compound	symmetry	case	method	remark	result
IrSi	Pnma	Ir vacancy	RPBE + transition-state theory with r2SCAN vibrations	the same calculation in r2SCAN missed its lab check on diffusion in compounds; the perfect crystal would probably distort at 0 K; a lower path may exist; the crystal distorts easily, so it may depend on the cell; an unusually small prefactor, for which the harmonic approximation is untested	log10(D_defect,c / cm² s⁻¹) at 300 °C -27.8
ScAl3	#221	Ga substituting for Al at the (111) superlattice intrinsic stacking fault (SISF), with a shift of 1/3[-1-12]	r²SCAN	-	Bader charge on Ga at the site closest to the fault plane -1.21 e; nearest-neighbor distance of Ga on the site nearest the fault plane 2.734 Å; net atomic charge of Ga from Bader analysis, far from the fault -1.06 e; shortest bond length of Ga in the bulk-like region away from the fault 2.874 Å; V_rel (far from the fault) -0.9 Å³